Simulation summary

aqueous-phase deprotonation step [ReO$_3$(OH)(H$_2$O)] → [ReO$_4$]⁻ + H$_2$O + H⁺ by LC-ωPBE-D3(BJ)/SMD//B3LYP-D4 with no outer waters and a literature proton hydration energy (remark: the same calculation in ωB97M-V/SMD missed its lab check; the method's mean absolute error on like measurements is 4.1 log units) => pK_a at 25 °C -9.4
loss of H⁺ from [Co(C$_2$H$_4$NO$_2$)(H$_2$O)$_4$]⁺ to give [Co(C$_2$H$_4$NO$_2$)(OH)(H$_2$O)$_3$] in water, ligand, in any protonation state: glycinate by LC-ωPBE-D3(BJ)/SMD//B3LYP-D4 with no outer waters and a literature proton hydration energy (remark: the same calculation in ωB97M-V/SMD missed its lab check; the method's mean absolute error on like measurements is 4.1 log units) => pK_a at 25 °C 13.0
loss of H⁺ from [Ni(HSO$_4$)(H$_2$O)$_5$]⁺ to give [Ni(SO$_4$)(H$_2$O)$_5$] in water, ligand, in any protonation state: sulfate by r2SCAN-D4/SMD//B3LYP-D4 with no outer waters and a literature proton hydration energy (remark: the same calculation in ωB97M-V/SMD missed its lab check; the method's mean absolute error on like measurements is 4.0 log units) => pK_a at 25 °C -2.4
deprotonation of [Si(H$_3$SiO$_4$)(OH)$_3$] to [Si(H$_2$SiO$_4$)(OH)$_3$]⁻ and H⁺ in aqueous solution, ligand, in any protonation state: silicate by PBE0-D3(BJ)/SMD//B3LYP-D4 with no outer waters and a literature proton hydration energy (remark: the same calculation in ωB97M-V/SMD missed its lab check; the method's mean absolute error on like measurements is 4.1 log units) => pK_a at 25 °C 11.9
loss of H⁺ from [Co(H$_3$SiO$_4$)(H$_2$O)$_5$]⁺ to give [Co(H$_3$SiO$_4$)(OH)(H$_2$O)$_4$] in water, ligand, in any protonation state: silicate by ωB97M-V/SMD//B3LYP-D4 with no outer waters and a literature proton hydration energy (remark: this method missed its lab check; the method's mean absolute error on like measurements is 4.1 log units) => pK_a at 25 °C 8.8, standard Gibbs free energy of reaction at 25 °C 50.2 kJ/mol
loss of H⁺ from [Ni(NO$_3$)(H$_2$O)$_5$]⁺ to give [Ni(NO$_3$)(OH)(H$_2$O)$_4$] in water, ligand, in any protonation state: nitrate by r2SCAN-D4/SMD//B3LYP-D4 with 12 explicit outer waters (remark: the same calculation in ωB97M-V/SMD missed its lab check; the method's mean absolute error on like measurements is 2.6 log units) => pK_a at 25 °C 6.0
reaction [RuF4(H2O)2]⁻(aq) ⇌ [RuF4(OH)(H2O)]²⁻(aq) + H⁺(aq) by PBE0-D3(BJ)/SMD//B3LYP-D4 with no outer waters and a literature proton hydration energy (remark: the same calculation in ωB97M-V/SMD missed its lab check; the method's mean absolute error on like measurements is 4.1 log units) => pK_a at 25 °C 12.6
loss of H⁺ from [Zn(C$_2$H$_4$NO$_2$)(H$_2$O)$_4$]⁺ to give [Zn(C$_2$H$_4$NO$_2$)(OH)(H$_2$O)$_3$] in water, ligand, in any protonation state: glycinate by LC-ωPBE-D3(BJ)/SMD//B3LYP-D4 with no outer waters and a literature proton hydration energy (remark: the same calculation in ωB97M-V/SMD missed its lab check; the method's mean absolute error on like measurements is 4.1 log units) => pK_a at 25 °C 12.0
the aqueous equilibrium [In(C2H4NO2)(H2O)4]²⁺ ⇌ [In(C2H4NO2)(OH)(H2O)3]⁺ + H⁺, ligand, in any protonation state: glycinate by ωB97M-V/SMD//B3LYP-D4 with no outer waters and a literature proton hydration energy (remark: this method missed its lab check; the method's mean absolute error on like measurements is 4.1 log units) => pK_a at 25 °C -0.2, standard Gibbs free energy of reaction at 25 °C -0.9 kJ/mol
the aqueous equilibrium [Bi(H2O2)(OH)(H2O)4]²⁺ ⇌ [Bi(HO2)(OH)(H2O)3]⁺ + H2O + H⁺, ligand, in any protonation state: peroxide by r2SCAN-D4/SMD//B3LYP-D4 with no outer waters and a literature proton hydration energy (remark: the same calculation in ωB97M-V/SMD missed its lab check; the method's mean absolute error on like measurements is 4.0 log units) => pK_a at 25 °C -1.8
aqueous ionization of [Cu(C$_6$H$_5$N$_3$)(H$_2$O)$_2$]⁺ to [Cu(C$_6$H$_4$N$_3$)(H$_2$O)] and H⁺ accompanied by H$_2$O loss, ligand, in any protonation state: benzotriazole by ωB97M-V/C-PCM//B3LYP-D4 with no outer waters and a literature proton hydration energy (remark: the same calculation in ωB97M-V/SMD missed its lab check) => pK_a at 25 °C 4.4
deprotonation of [BF$_2$(OH)(H$_2$O)] to [BF$_2$(OH)$_2$]⁻ and H⁺ in aqueous solution by PBE0-D3(BJ)/SMD//B3LYP-D4 with no outer waters and a literature proton hydration energy (remark: the same calculation in ωB97M-V/SMD missed its lab check; the method's mean absolute error on like measurements is 4.1 log units) => pK_a at 25 °C 0.4
deprotonation of [SnF$_2$(OH)$_2$(H$_2$O)$_2$] to [SnF$_2$(OH)$_3$(H$_2$O)]⁻ and H⁺ in aqueous solution by DLPNO-CCSD(T)/CBS//B3LYP-D4 plus ωB97M-V/SMD solvation with no outer waters and a literature proton hydration energy (remark: the same calculation in ωB97M-V/SMD missed its lab check; the method's mean absolute error on like measurements is 4.4 log units) => pK_a at 25 °C 3.3
reaction [RuF2(H2O)4]⁺(aq) ⇌ [RuF2(OH)(H2O)3](aq) + H⁺(aq) by r2SCAN-D4/SMD//B3LYP-D4 with 12 explicit outer waters (remark: the same calculation in ωB97M-V/SMD missed its lab check; the method's mean absolute error on like measurements is 2.6 log units) => pK_a at 25 °C 2.3
ionization equilibrium VO$_2$Cl(H$_2$O)$_3$ ⇄ H⁺ + VO$_2$Cl(OH)⁻ + 2 H$_2$O in aqueous medium by LC-ωPBE-D3(BJ)/SMD//B3LYP-D4 with no outer waters and a literature proton hydration energy (remark: the same calculation in ωB97M-V/SMD missed its lab check; the method's mean absolute error on like measurements is 4.1 log units) => pK_a at 25 °C -5.8
HNO$_2$(aq) ⇌ H⁺(aq) + NO$_2$⁻(aq), ligand, in any protonation state: nitrite by ωB97M-V/SMD//B3LYP-D4 with 12 explicit outer waters plus a DLPNO-CCSD(T) correction found without them (remark: the method's mean absolute error on like measurements is 1.0 log units) => pK_a at 25 °C 2.7
reaction [CeF(H2O)7]³⁺ ⇌ [CeF(OH)(H2O)6]²⁺ + H⁺ in aqueous solution by PBE0-D3(BJ)/SMD//B3LYP-D4 with 12 explicit outer waters (remark: the same calculation in ωB97M-V/SMD missed its lab check; the method's mean absolute error on like measurements is 2.2 log units) => pK_a at 25 °C 0.8
the aqueous equilibrium [Ca(NH3)(H2O)7]²⁺ ⇌ [Ca(NH3)(OH)(H2O)5]⁺ + H2O + H⁺ by r2SCAN-D4/SMD//B3LYP-D4 with 12 explicit outer waters (remark: the same calculation in ωB97M-V/SMD missed its lab check; the method's mean absolute error on like measurements is 2.6 log units) => pK_a at 25 °C 8.9
aqueous protolysis reaction [Ga(NH$_3$)(H$_2$O)$_5$]³⁺ ⇄ [Ga(NH$_3$)(OH)(H$_2$O)$_4$]²⁺ + H⁺ by LC-ωPBE-D3(BJ)/SMD//B3LYP-D4 with no outer waters and a literature proton hydration energy (remark: the same calculation in ωB97M-V/SMD missed its lab check; the method's mean absolute error on like measurements is 4.1 log units) => pK_a at 25 °C -1.7
aqueous ionization of [VO$_2$(C$_3$H$_4$O$_4$)(H$_2$O)$_3$]⁺ to [VO(C$_3$H$_2$O$_4$)(OH)(H$_2$O)$_2$] and H⁺ accompanied by H$_2$O loss, ligand, in any protonation state: malonate by r2SCAN-D4/SMD//B3LYP-D4 with 12 explicit outer waters (remark: the same calculation in ωB97M-V/SMD missed its lab check; the method's mean absolute error on like measurements is 2.6 log units) => pK_a at 25 °C -7.9
the aqueous equilibrium [RuO2(OH)(H2O)2]⁺ ⇌ [RuO(OH)4] + H⁺ by LC-ωPBE-D3(BJ)/SMD//B3LYP-D4 with no outer waters and a literature proton hydration energy (remark: the same calculation in ωB97M-V/SMD missed its lab check; the method's mean absolute error on like measurements is 4.1 log units; a closed shell was kept, though an open one is lower) => pK_a at 25 °C -9.3
the aqueous equilibrium C6H5O7³⁻ ⇌ C6H4O7⁴⁻ + H⁺, ligand, in any protonation state: citrate by ωB97M-V/SMD//B3LYP-D4 with no outer waters and a literature proton hydration energy (remark: this method missed its lab check; the method's mean absolute error on like measurements is 3.0 log units) => pK_a at 25 °C 28.3, standard Gibbs free energy of reaction at 25 °C 161.3 kJ/mol
deprotonation of [Ru(C$_3$H$_3$O$_4$)(H$_2$O)$_4$]²⁺ in water to give [Ru(C$_3$H$_2$O$_4$)(H$_2$O)$_4$]⁺ and H⁺, ligand, in any protonation state: malonate by r2SCAN-D4/SMD//B3LYP-D4 with 12 explicit outer waters (remark: the same calculation in ωB97M-V/SMD missed its lab check; the method's mean absolute error on like measurements is 2.6 log units) => pK_a at 25 °C -4.7
the aqueous equilibrium [MoO2(OH)(H2O)3]⁺ ⇌ [MoO2(OH)2(H2O)] + H2O + H⁺ by ωB97M-V/SMD//B3LYP-D4 with no outer waters and a literature proton hydration energy (remark: this method missed its lab check; the method's mean absolute error on like measurements is 4.1 log units) => pK_a at 25 °C -6.9, standard Gibbs free energy of reaction at 25 °C -39.3 kJ/mol
aqueous-phase conversion of [Ge(C$_3$H$_2$O$_4$)(OH)$_3$(H$_2$O)]⁻ to [Ge(C$_3$H$_2$O$_4$)(OH)$_4$]²⁻ with release of H⁺, ligand, in any protonation state: malonate by ωB97M-V/SMD//B3LYP-D4 with no outer waters and a literature proton hydration energy (remark: this method missed its lab check; the method's mean absolute error on like measurements is 4.1 log units) => pK_a at 25 °C 4.6, standard Gibbs free energy of reaction at 25 °C 26.4 kJ/mol
the aqueous equilibrium [Pb(NH3)(H2O)5]²⁺ ⇌ [Pb(NH3)(OH)(H2O)2]⁺ + 2 H2O + H⁺ by ωB97M-V/SMD//B3LYP-D4 with no outer waters and a literature proton hydration energy (remark: this method missed its lab check; the method's mean absolute error on like measurements is 4.1 log units) => pK_a at 25 °C 3.7, standard Gibbs free energy of reaction at 25 °C 21.4 kJ/mol
loss of H⁺ from [Ti(OH)$_2$(H$_2$O)$_4$]⁺ to give [Ti(OH)$_3$(H$_2$O)$_3$] in water by PBE0-D3(BJ)/SMD//B3LYP-D4 with no outer waters and a literature proton hydration energy (remark: the same calculation in ωB97M-V/SMD missed its lab check; the method's mean absolute error on like measurements is 4.1 log units) => pK_a at 25 °C 9.9
loss of H⁺ from [Co(OH)$_2$(H$_2$O)$_4$]⁺ to give [Co(OH)$_3$(H$_2$O)$_3$] in water by LC-ωPBE-D3(BJ)/SMD//B3LYP-D4 with no outer waters and a literature proton hydration energy (remark: the same calculation in ωB97M-V/SMD missed its lab check; the method's mean absolute error on like measurements is 4.1 log units) => pK_a at 25 °C 7.4
aqueous equilibrium [Fe(C2H7NO)(H2O)5]³⁺ ⇌ [Fe(C2H6NO)(H2O)4]²⁺ + H2O + H⁺, ligand, in any protonation state: ethanolamine by PBE0-D3(BJ)/SMD//B3LYP-D4 with no outer waters and a literature proton hydration energy (remark: the same calculation in ωB97M-V/SMD missed its lab check; the method's mean absolute error on like measurements is 4.1 log units) => pK_a at 25 °C -0.9
aqueous equilibrium [BaCl(H2O)7]⁺ + H2O ⇌ [BaCl(OH)(H2O)7] + H⁺ by r2SCAN-D4/SMD//B3LYP-D4 with 12 explicit outer waters (remark: the same calculation in ωB97M-V/SMD missed its lab check; the method's mean absolute error on like measurements is 2.6 log units; a structure keeps a stray imaginary mode; a species often fell apart among outer waters) => pK_a at 25 °C 12.3
aqueous equilibrium [Ti(H2O)7]⁴⁺ ⇌ [Ti(OH)(H2O)5]³⁺ + H2O + H⁺ by ωB97M-V/SMD//B3LYP-D4 with no outer waters and a literature proton hydration energy (remark: this method missed its lab check; the method's mean absolute error on like measurements is 4.1 log units) => pK_a at 25 °C -25.8, standard Gibbs free energy of reaction at 25 °C -147.4 kJ/mol
the aqueous equilibrium [Ce(SO4)2(H2O)5] ⇌ [Ce(SO4)2(OH)(H2O)3]⁻ + H2O + H⁺, ligand, in any protonation state: sulfate by LC-ωPBE-D3(BJ)/SMD//B3LYP-D4 with no outer waters and a literature proton hydration energy (remark: the same calculation in ωB97M-V/SMD missed its lab check; the method's mean absolute error on like measurements is 4.1 log units) => pK_a at 25 °C -2.1